| crystal | case | method | remark | vibrational frequency of Ar in the fixed host (lowest of three modes) [cm⁻¹] | vibrational frequency of Ar in the fixed host (middle of three modes) [cm⁻¹] | vibrational frequency of Ar in the fixed host (highest of three modes) [cm⁻¹] |
|---|---|---|---|---|---|---|
| single Ar atom inserted into amorphous Ru<sub>50</sub>Ta<sub>50</sub> | in one cell, at the most stable site, with nearby atoms Ta 2.47, Ta 2.49, Ru 2.60, Ta 2.70, Ta 3.08 Å away | r2SCAN | a learned potential made the glass | 139 | 219 | 299 |